Calculated properties

Crystal	Symmetry	System	Functional	Remark	Result	measured
AgCuSn4	P4/mmm	-	r2SCAN	-	DOS within ~0.2 eV of E$_{F}$ 0.443 states/eV per atom	-
HfTiCSb	P63mc	-	BEEF-vdW	-	formation energy from the elements -0.70 eV/atom	-
TiV$_{2}$Mo	F-43m, no. 216	-	PBEsol	-	DOS within ~0.2 eV of E$_{F}$ 1.764 states/eV per atom; mean magnitude of the group velocity on the Fermi surface 3.618 10⁵ m/s; ħω_p (directional average) 7.460 eV; directionally averaged resistivity–mean free path product 3.880 10⁻¹⁶ Ω m²	-
ordered Mg$_{0.25}$Zn$_{0.75}$Te	P-43m, no. 215	-	PBEsol	-	directionally averaged lattice thermal conductivity κ$_{L}$ at room temperature 10.91 W/mK; κ$_{l}$,avg (300 K, no isotope scattering) 11.28 W/mK	-
CaThF$_{6}$	Fm-3m, no. 225	-	HISS	-	electron effective mass m* 0.67 m_0	-
NaAg2ScCl6	R-3	+2% uniaxial strain along [1-100], other dimensions held	r2SCAN	without LO-TO splitting	highest optical phonon frequency at Γ 279 cm⁻¹	-
coesite (SiO$_{2}$)	-	(010) plane strained biaxially by +0.5%	PBEsol+D3(BJ)	-	calculated bandgap energy 5.72 eV	unstrained SiO2 (phase not stated): band gap 9.0 eV (300 K)
BaGaSiF	P4/nmm, no. 129	constrained to the BaAlSiF lattice	PET-MAD-S 1.6 (machine-learned potential)	-	lowest optical phonon frequency at Γ (imaginary shown as negative) 67.92 cm⁻¹	-
LaAg5	F-43m	-	PET-OMat-S (machine-learned potential)	without LO-TO splitting	highest optical phonon frequency at Γ 217 cm⁻¹	-
BaCoRhGe$_{2}$	I-4m2, no. 119	-	vdW-DF3-opt1	-	atomic volume 19.9 Å³/atom	-
AgLiBeGeS4	#82	-	r2SCAN	-	atomic volume 19.0 Å³/atom	-
CaCdZn$_{2}$S$_{4}$	Amm2, no. 38	+0.75% uniaxial strain parallel to [100]	PBEsol	-	static ε$_{r}$ 9.1	-
Cs$_{2}$AuCdI	P4/nmm, no. 129	at 2 GPa	PBEsol	-	length of lattice vector a 4.892 Å; unit cell dimension c 15.21 Å; density ρ 6.407 g/cc; mean nearest-neighbour (NN) spacing 3.283 Å; minimum first-shell distance around Au 2.812 Å; longest Au–neighbour distance in the first coordination sphere 2.812 Å	-
O3-type NaCoO$_{2}$	-	-	AM05+U	-	calculated minimum direct band gap 2.423 eV	-
CdSnS2	Amm2	-	r2SCAN	-	DOS within ~0.2 eV of E$_{F}$ 0.157 states/eV per atom; mean magnitude of the group velocity on the Fermi surface 3.838 10⁵ m/s	-
211 MAX phase Ti$_{2}$AlC	-	-	RPA@r2SCAN	-	formation energy from the elements -0.74 eV/atom	-